crystal	space group	theory	result
Ti8Al4CN3	P-3m1	r2SCAN	real part of the relative permittivity at 633 nm 6.5; imaginary part of the dielectric function at 633 nm 15
YPt$_{2}$Zn$_{3}$	Immm	r2SCAN	width of the hyperbolic region 0.00 eV; mean interband ε″ (800–2500 nm) 54
Ag$_{2}$SnSiS$_{4}$	Pmn2$_{1}$	r2SCAN	average QTAIM atomic volume of Ag 21.5 Å^3; average QTAIM atomic volume of Sn 24.9 Å^3; average QTAIM atomic volume of Si 5.9 Å^3; average QTAIM atomic volume of S 27.1 Å^3
Ba$_{4}$As$_{2}$O	Cmce	r2SCAN+rVV10	average net Bader charge per Ba atom 1.33 e; average net Bader charge per As atom -1.91 e; average net Bader charge per O atom -1.48 e
CuSeO$_{3}$·2H$_{2}$O	P2$_{1}$2$_{1}$2$_{1}$	r2SCAN	bulk modulus B$_{0}$ 48 GPa
KCoAlCl6	C2	r2SCAN+U+rVV10	shortest Al–Cl bond length 2.33 angstrom; shortest Co–Cl bond length 2.44 angstrom; shortest K–Cl bond length 3.07 angstrom
Nb$_{2}$NiIr	P4/mmm	r2SCAN	bulk modulus B$_{0}$ 238 GPa
La2Pd3ZnSn4	P-4m2	r2SCAN	electron occupation of the 5d subshell per lanthanum atom 2.1; normalized first moment of the occupied La 5d projected density of states about E$_{F}$ -2.21 eV; electron occupation of the 4f subshell per lanthanum atom 0.2; normalized first moment of the occupied La 4f projected density of states about E$_{F}$ -1.56 eV; electron occupation of the 4d subshell per palladium atom 9.3; normalized first moment of the occupied Pd 4d projected density of states about E$_{F}$ -3.41 eV